Task: estimate the DFT (r2SCAN) result for AgPdSe2 [R3m, No. 160].
Answer: nearest neighbours (Ag–Se) 2.52 Å and nearest neighbours (Pd–Se) 2.54 Å